First-principles data

Crystal & Case & Functional & Remark & Molecular ΔE_ads (negative for binding) [eV] \\
\hline
OH-terminated amorphous SiO2 (4.1 OH nm⁻²) & trichloro(cyclopentadienyl)hafnium adsorbed on a full inhibitor layer of (dimethylamino)trimethylsilane (bound by SiMe3(NMe2) + H* → SiC3H9* + C2H7N; 2.8 per nm²), less one molecule per cell,, slab cell with a surface area of 1.45 nm² & rev-vdW-DF2//r²SCAN+rVV10 & not checked against measurements; one patch of a glass that a learned potential made; the slab has a lower form & -0.68 \\
clean W(110) surface & tetrakis(dimethylamido)hafnium adsorbed on a full inhibitor layer of trimethoxy(phenyl)silane (bound by SiPh(OMe)3 → SiC9H13O3* + ½ H2; 1.3 per nm²), less one molecule per cell,, slab cell with a surface area of 1.48 nm² & rev-vdW-DF2//r²SCAN+rVV10 & not checked against measurements & -2.35 \\